At the TASK level, near-interface C interstitial in the nitrided SiO2/4H-SiC(11-20) stack (2.3 Å into the 4H-SiC from interface 2, bonded to 1 C + 1 N + 1 Si at charge +2, bonded to 4 Si at charge -1) (remark: one site in one model; the defect moves or rebonds away from this site; its depth differs with its charge; the same calculation in HSE06 missed its lab check) shows a position of the 0/-1 charge transition level relative to the valence-band maximum of 4H-SiC of 2.75 eV.